Simulation summary

According to r2SCAN+U, tetragonal GaCrSnO₆ in P4₂nm has a Ga 4s PDOS at EF (states/eV/Ga atom) of 0.00, a Ga 4p PDOS at EF (states/eV/Ga atom) of 0.004, a Cr 3d PDOS at EF (states/eV/Cr atom) of 0.11, a Sn 5s PDOS at EF (states/eV/Sn atom) of 0.00, a Sn 5p PDOS at EF (states/eV/Sn atom) of 0.005 and an O 2p PDOS at EF (states/eV/O atom) of 0.020.
According to r2SCAN, orthorhombic Mg₂Sn₅ in Pmmn has a Sn 5s PDOS at EF (states/eV/Sn atom) of 0.078 and a Sn 5p PDOS at EF (states/eV/Sn atom) of 0.43.
At the r2SCAN level, tetragonal CeMg₂Ag₄ in I4/mmm shows a Ce 5d PDOS at EF (states/eV/Ce atom) of 1.33, a Ce 4f PDOS at EF (states/eV/Ce atom) of 0.51 and an Ag 4d PDOS at EF (states/eV/Ag atom) of 0.038.
At the r2SCAN level, tetragonal MnCu₅Al₂ in P4/mmm shows a Mn 3d PDOS at EF (states/eV/Mn atom) of 0.45, a Cu 3d PDOS at EF (states/eV/Cu atom) of 0.077 and an Al 3p PDOS at EF (states/eV/Al atom) of 0.33.
At the r2SCAN level, monoclinic Sr₂Ag in C2/m shows a Sr 4d PDOS at EF (states/eV/Sr atom) of 0.77 and an Ag 4d PDOS at EF (states/eV/Ag atom) of 0.025.
At the r2SCAN+rVV10 level, monoclinic NiMnTe₄ in P2/m shows a Ni 3d PDOS at EF (states/eV/Ni atom) of 0.35, a Mn 3d PDOS at EF (states/eV/Mn atom) of 0.25, a Te 5s PDOS at EF (states/eV/Te atom) of 0.015 and a Te 5p PDOS at EF (states/eV/Te atom) of 0.43.
At the r2SCAN level, BaAg6P2 in P4/mmm shows a Ba 5d PDOS at EF (states/eV/Ba atom) of 0.15, an Ag 4d PDOS at EF (states/eV/Ag atom) of 0.048 and a P 3p PDOS at EF (states/eV/P atom) of 0.42.
According to r2SCAN, hexagonal La₂Pd₆P₃ in P6̄2m has a La 5d PDOS at EF (states/eV/La atom) of 0.36, a La 4f PDOS at EF (states/eV/La atom) of 0.049, a Pd 4d PDOS at EF (states/eV/Pd atom) of 0.26 and a P 3p PDOS at EF (states/eV/P atom) of 0.37.